First-principles data

We ran r²SCAN on r²SCAN+rVV10 geometries on reacted H2O (split into OH (on Hf) and H (on N)) on aminated monoclinic HfO2(001) slab with 3.8 NH2 and 3.8 OH per nm², both in bridge sites (surface coverage 0.95 nm⁻²) (remark: the surface is metastable, as it has a lower form; other products may be lower) and found that its ΔE_vac (adsorbate-covered minus adsorbate-free surface) is -0.44 eV. When the etch step (*O)3Si(OH) + HF(g) → (*O)3SiF + H2O(g) (HF replacing OH) on SiO2 (amorphous, free surface OH: 1.4 nm⁻²) (at the silicon atom originally bound to oxygen at 1.62, 1.64, 1.64 and 1.66 Å, with the 1.62 Å bond being cleaved, 1.45 nm² slab model) is calculated with RPBE//r²SCAN+rVV10 (remark: r2SCAN+rVV10 missed its lab check on barriers; one patch of a glass that a learned potential made; one site of one small amorphous model; other bonds change too; the surface is metastable, as it has a lower form), the activation energy from the adsorbed state is 1.30 eV.